Computed values

SnHgCu2S4 (No. 121), platinum substituting for copper (PtCu), 1 of 10 replaced / DFT-r2SCAN / lattice parameter a: 5.578 angstrom / c: 10.95 angstrom / relative change in mean atomic volume: -0.205 %
cubic ZrN, platinum substituting for zirconium (PtZr), 1 of 27 replaced / DFT-HSE06 (remark: doubtful) / substitution energy E_sub: 5.3 eV
ZrHfN2 (No. 150) / PET-OMat-S (machine-learned potential) / K0: 216 GPa
Ta2TiMgO8 (No. 5), neutral vacant tantalum site (VTa) (8-fold site), calculated in a cell of 48 atoms / DFT-r2SCAN (remark: doubtful: two programs disagree under PBEsol) / total spin moment per cell: 1 μ_B / largest local magnetic moment (spin contribution): 0.673 μ_B
AlGaBa (No. 187) / DFT-r2SCAN / density of states within about 0.2 eV of the Fermi energy: 0.572 states/eV per atom / average Fermi velocity: 3.419 10⁵ m/s
Ti2Zr3N5 (No. 71), (010) slab, film thickness 6.7 Å / SOGGA / electron work function: 2.4 eV
TiW (R3), Sc substituting for Ti (12-fold site), 1 in 16 / DFT-r2SCAN / substitution energy E_sub: 0.8 eV
LaLuCu2O5 (Cm) / DFT-r2SCAN (remark: doubtful: the cell and its end members may not have kept one structure) / mixing energy relative to La2Cu2O5 and Lu2Cu2O5 in the C2/m structure: 14.26 meV/atom
Zn4CdSeTe4 (No. 160) / DFT (LDA) / computed lowest direct bandgap: 0.309 eV
Zn3AuNi4 (No. 51), neutral nickel antisite on the zinc site (NiZn) (site 3 of 3), 32 atoms per supercell, pure elements as reference / r2SCAN+rVV10 / defect formation enthalpy ΔHf: 0.8 eV
W4TaS9Te (No. 160), neutral vacant tungsten site (VW) (site 1 of 4), calculated in a cell of 45 atoms / rev-vdW-DF2 / density of states within about 0.4 eV of the Fermi energy: 0.187 states/eV per atom
TaMoCuAl8 (Cm), neutral Al vacancy (next to 8 Al, 2 Mo and 2 Ta), 33-atom cell, from the pure elements / PET-OMat-S (machine-learned potential) / defect formation enthalpy ΔHf: 1.7 eV
6R-TaSe2 (R3m), Te substituting for Se (site 1 of 4), 1 in 16 / MACE-MPA-0 (machine-learned potential) (remark: doubtful: it includes the strain energy of another functional's geometry) / substitution energy E_sub: 0.8 eV
Al3Au8La3 (No. 2) / SOGGA / density of states within about 0.4 eV of the Fermi energy: 0.518 states/eV per atom
Cd2SnZn2Te5 (Cm), neutral Te vacancy (next to 3 Cd and 1 Zn), 30-atom cell / PBEsol+D3 / computed largest spacing between adjacent energy levels near the Fermi level: 0.682 eV / computed E_LUMO − E_HOMO: 0.682 eV
TiGeSi2O8 (Pm), Ga substituting for Ge, 1 in 4 / DFT-r2SCAN / lattice parameter a: 4.344 angstrom / cell parameter along the b axis: 2.794 angstrom / c: 8.786 angstrom / average bond length at the dopant site (6 nearest neighbors): 1.942 angstrom / relative change in mean atomic volume: 0.619 %